DFT results

PET-OMat-S (machine-learned potential) predicts that AgCuAl2 (space group Fm-3m) has a minimum optical phonon frequency ω_min at the Γ point (imaginary modes negative) of 85.79 cm⁻¹.

PBE+D3(BJ) gives cubic CsSnBr3 (space group Pm-3m) a minimum optical phonon frequency ω_min at the Γ point (imaginary modes negative) of 16.67 cm⁻¹.

PBE+D3(BJ) predicts that monoclinic Hf1 S2 Se2 Zr1 (space group #6) (+1.6% uniaxial strain along [010]) has a minimum optical phonon frequency ω_min at the Γ point (imaginary modes negative) of 64.76 cm⁻¹.

AM05 predicts that cubic dimagnesium germanide (on the lattice of Mg2Si) has a minimum optical phonon frequency ω_min at the Γ point (imaginary modes negative) of 230.5 cm⁻¹.

PBE gives tetragonal Pb1 S2 Sn1 (space group #123) a minimum optical phonon frequency ω_min at the Γ point (imaginary modes negative) of -88.69 cm⁻¹.

PET-OMat-S+D3(BJ) (machine-learned potential) gives rhombohedral As1 S1 Sb1 Te2 (space group #160) a minimum optical phonon frequency ω_min at the Γ point (imaginary modes negative) of 46.83 cm⁻¹.

GFN1-xTB (tight binding) predicts that rhombohedral Co3 Ir1 Si4 (space group #146) has a minimum optical phonon frequency ω_min at the Γ point (imaginary modes negative) of 124.6 cm⁻¹.

GFN1-xTB (tight binding) gives hcp iridium (space group #194) a minimum optical phonon frequency ω_min at the Γ point (imaginary modes negative) of 61.46 cm⁻¹.

LDA gives W2SeTe3 (space group P3m1) (at 4.5 GPa) a minimum optical phonon frequency ω_min at the Γ point (imaginary modes negative) of 38.21 cm⁻¹.

SevenNet-l3i5+D3(BJ) (machine-learned potential) gives tetragonal Ge1 O8 Si1 Sn2 (space group #82) a minimum optical phonon frequency ω_min at the Γ point (imaginary modes negative) of 89.76 cm⁻¹.

PBEsol gives B2 TiZn (space group Pm-3m) (-0.8% biaxial strain in the (001) plane) a minimum optical phonon frequency ω_min at the Γ point (imaginary modes negative) of 236.5 cm⁻¹.

MACE-MPA-0+D3(BJ) (machine-learned potential) predicts that tetragonal N2 Sc1 Y1 (space group #115) has a minimum optical phonon frequency ω_min at the Γ point (imaginary modes negative) of 185.1 cm⁻¹.

PBEsol predicts that a nanosheet of Nb1 S1 Se1 (+1% biaxial strain in its plane) has a minimum optical phonon frequency ω_min at the Γ point (imaginary modes negative) of 156.6 cm⁻¹.

LDA gives tetragonal Al2 As1 N1 (space group #123) (-4.5% uniaxial strain along [100], other dimensions held) a minimum optical phonon frequency ω_min at the Γ point (imaginary modes negative) of -331.1 cm⁻¹.

SevenNet-0 (machine-learned potential) gives α-cristobalite SiO2 (space group P41212) (-1% uniaxial strain along [001]) a minimum optical phonon frequency ω_min at the Γ point (imaginary modes negative) of 36.40 cm⁻¹.

PET-OMat-S (machine-learned potential) gives Sb3NTe3 (space group P-62m) a minimum optical phonon frequency ω_min at the Γ point (imaginary modes negative) of -78.23 cm⁻¹.